Computed values

We ran HSE06 on Ge_Al in alpha-Al₂O₃ (charge 0, spin 1/2, about C3 symmetry, nucleus: Al with 6 O at 1.85 to 1.97 Å, 3.59 Å from the atom with the most spin, mean of 3 alike) (remark: this charge is never the stable one; the isotropic part lacks core polarization) and found that its principal ²⁷Al hyperfine value (smallest in size) is 4.77 MHz, its principal ²⁷Al hyperfine value (middle in size) is 5.18 MHz and its principal ²⁷Al hyperfine value (largest in size) is 6.67 MHz. We ran HSE06 on Si_N in AlN (charge +2, spin 3/2, about C3v symmetry, nucleus: Al with 4 N at 1.86 to 1.90 Å, 4.9 Å from the atom with the most spin, mean of 6 alike) (remark: the isotropic part lacks core polarization) and found that its principal ²⁷Al hyperfine value (smallest in size) is 1.63 MHz, its principal ²⁷Al hyperfine value (middle in size) is 1.68 MHz and its principal ²⁷Al hyperfine value (largest in size) is 3.39 MHz.